At the rev-vdW-DF2 level, the reaction Rh(EtCp)(chd)* → Rh(cyclo[CH2CHCHCHCHCH])(EtCp)* + H* on Rh(211) precovered with 7.9 NH per nm² (1.78 nm² cell, chd: 1,3-cyclohexadiene) (remark: this method missed its lab check on clean surfaces' barriers) shows an activation barrier from the adsorbed reactant of 1.61 eV and an energy of the transition state relative to the gas-phase reactant of 0.58 eV.
At the rev-vdW-DF2 level, the reaction Ir(cod)(Cp)* → Ir(cyclo[CCHCHCHCH])(cod)* + H* on Ir(211) precovered with 7.7 NH per nm² (1.82 nm² cell, cod: 1,5-cyclooctadiene) (remark: this method missed its lab check on clean surfaces' barriers; an adsorbate's ring lies on the surface, and has nearly left its metal) shows an activation barrier from the adsorbed reactant of 0.86 eV.
At the optB88-vdW//rev-vdW-DF2 level, HCOOH* → CHOH* + O* on Ru(0001) precovered with 9.8 O/nm² (1.02 nm² cell) (remark: the same calculation in rev-vdW-DF2 missed its lab check on clean surfaces' barriers; the barrier may be too high, as the path starts above the reactants' lowest state) shows an activation barrier from the adsorbed reactant of 1.41 eV, a reverse activation barrier from the separately adsorbed products of 0.76 eV, an energy of the transition state relative to the gas-phase reactant of 0.44 eV and an energy of the transition state less that on the clean surface, both relative to the gas of 0.68 eV.